With DFT (r2SCAN), we obtain for Cr2Ti3O8 (C2/m) a ΔEf of -2.9 eV per atom. Calculations on titanium tungsten chromium nitride (TiW2CrN4) (P3m1, trigonal) (P3m1 atomic arrangement with 14% mixed pairs) with DFT (r2SCAN) yield a ΔEf of -0.7 eV per atom. Calculations on sodium barium cadmium phosphide (NaBaCdP) (P4/nmm, tetragonal) with DFT-PBEsol yield a ΔEf of -0.4 eV per atom. Calculations on HfSi5N8 (I-4, tetragonal) with RPA@r2SCAN (remark: doubtful: it includes the strain energy of another functional's geometry) yield a ΔEf of -1.1 eV per atom. With MACE-MPA-0 (machine-learned potential), we obtain for CoNi3Ag2 intermetallic (P3m1, trigonal) a ΔEf of 0.2 eV per atom. With DFT-PBEsol, we obtain for CoInSn intermetallic (F-43m, cubic) a ΔEf of -0.1 eV per atom. With rSCAN, we obtain for lanthanum silver nitride (La3AgN3) (P4/mmm, tetragonal) (remark: doubtful: it includes the strain energy of another functional's geometry) a ΔEf of -1.3 eV per atom. With PET-OMat-S (machine-learned potential), we obtain for lead mercury sulfide (PbHgS2) (P4/mmm, tetragonal) a ΔEf of 0.0 eV per atom. With DFT (LDA), we obtain for Ga3Al3N5Sb (Pmm2, orthorhombic) (remark: doubtful: it includes the strain energy of another functional's geometry) a ΔEf of -1.0 eV per atom. Calculations on Cr3W2 (C2/m) with hybrid DFT (HSE06) yield a ΔEf of 0.7 eV per atom. With BEEF-vdW, we obtain for Ba4PtAg intermetallic (C2/m, monoclinic) a ΔEf of -0.4 eV per atom. With OFR2, we obtain for Al5N3PAs (R3m, rhombohedral) (remark: doubtful: it includes the strain energy of another functional's geometry) a ΔEf of -0.8 eV per atom. Calculations on Sr3Ca3Zn2 intermetallic (P2/m, monoclinic) with DFT-PBEsol yield a ΔEf of -0.1 eV per atom. With DFT (r2SCAN), we obtain for zirconium iron palladium phosphide (Zr4FePdP2) (Pm, monoclinic) (remark: doubtful: it includes the strain energy of another functional's geometry) a ΔEf of -0.9 eV per atom. Calculations on indium aluminum phosphide (InAl3P4) (P-4m2, tetragonal) with PBEsol+D3 (remark: doubtful: it includes the strain energy of another functional's geometry) yield a ΔEf of -0.5 eV per atom. Calculations on ZrRuSi (P-62m) with PET-MAD-S 1.6 (machine-learned potential) yield a ΔEf of -1.0 eV per atom.